Calculated properties

Mg4PtSi2 (magnesium platinum silicide) [R-3m], (11-20) surface plane, 8.8 Å film; MVS; density of states within about 0.2 eV of the Fermi energy: 0.419 states/eV per atom
Mg3ZnAl3 [P63/m], Hg substituting for Al, 1 in 12; DFT-r2SCAN; ΔE_sub: -0.1 eV